Calculated properties

Mg₂Ni₂Si₃ in C2/m, #12, -1% uniaxial strain along [100]
functional: PET-OMAD-S (machine-learned potential)
mean atomic volume: 13.8 Å^3/atom

Nb3V3Fe2 in Fmmm, Fmmm order with 50% unlike pairs
functional: SCAN+rVV10
density of states within about 0.2 eV of the Fermi energy: 0.629 states/eV per atom

FeGa4Al in I4/mcm, +1% uniaxial strain along [110]
functional: DFT (PBEsol)
mean atomic volume: 15.3 Å^3/atom

Heusler TiCu₂Al
functional: EAM (force field)
C11: 58.75 GPa
C12: 70.89 GPa
C44: 57.62 GPa

VMo₃S₇Se in P3m1, #156
functional: rVV10
C13: 13.34 GPa
C33: 55.16 GPa
C44: 12.21 GPa
largest local magnetic moment (spin contribution): 0.790 μB
νH: 0.252

CrInTe₄ in P2/m, #10
functional: DFT (PBEsol)
average nearest-neighbor distance at the 4-coordinate In site: 2.970 Å

KPdF6 in R-3m, -3.6% uniaxial strain along [1-100]
functional: MACE-MPA-0 (machine-learned potential)
mean atomic volume: 17.4 Å^3/atom

FePdAs in P4/nmm, #129
functional: PET-OMat-S (machine-learned potential)
remark: without LO-TO splitting
ω_max(Γ): 313 cm^-1

SrPdF₆ in R3̄m, #166
functional: r2SCAN meta-GGA
calculated bandgap energy: 2.36 eV

FeCoNi₃ in R3m, #160, at 16 GPa
functional: PET-OMat-S (machine-learned potential)
mean atomic volume: 9.9 Å^3/atom

BaLa₂Nb₂O₉ in I4/mmm, #139
functional: r2SCAN meta-GGA
formation energy from the elements: -3.40 eV atom⁻¹

SnS in P21/m, -2% biaxial strain in the (001) plane
functional: r2SCAN+rVV10
longest Sn–X distance (X = first-shell neighbor): 3.089 Å
lattice strain Δd/d0 of the (001) planes: 1.313 %